## wakefieldite (yttrium orthovanadate)
r2SCAN+U results
density: 4.24 g/cc
decomposition energy (negative if stable): -194 meV/atom
measured: density = 4.22 g/cm³ (298 K)

## Pb15Zr16O45(TeO3) (P1, triclinic), (110) face
r2SCAN results
specific surface energy: 0.83 J m-2

## BaLa9Al2N8 (P4mm, tetragonal)
PBEsol results
surface energy for the energetically favored orientation and termination: 0.60 J m-2
work function ϕ of the energetically favoured termination of the easiest-to-form crystal face: 2.18 eV

## CdGaSbS (R3m, rhombohedral), bromine substitutional on sulfur (Br_S)
a hydrogen-like model (on r2SCAN+rVV10's band mass) results
remark: a hydrogen-like estimate
HSE06 trap depth of the deepest defect level, relative to the nearest band edge: 0.01 eV
EC − ED for Br (HSE06): 0.01 eV

## Li3BiMg2O6 (Fddd, orthorhombic)
DD-r2SCANH with spin-orbit coupling results
computed band gap: 5.17 eV

## WGe2 (tungsten digermanide) (I4/mmm, tetragonal)
r2SCAN results
bulk modulus B0: 191 GPa

## Cu3O2(O2) (P2_1/c, monoclinic)
r2SCAN+U+rVV10 results
bulk modulus B0: 150 GPa

## Na3LiSi3B9 (R-3m, rhombohedral)
HSE06 results
computed band gap: 1.90 eV

## ScAg3Hg2 (Amm2, orthorhombic)
r2SCAN results
ΔEf: -0.14 eV/atom

## BaSc5Ru4 (P4/nmm, tetragonal)
r2SCAN results
surface energy for the energetically favored orientation and termination: 0.29 J m-2
work function ϕ of the energetically favoured termination of the easiest-to-form crystal face: 2.30 eV

## KAl7Si2F30 (P-3, trigonal)
r2SCAN results
shear modulus G: 42 GPa
Young's modulus (Y): 96 GPa

## Ti2N3H2 (R-3m)
r2SCAN+D4 results
ΔEf: -1.23 eV/atom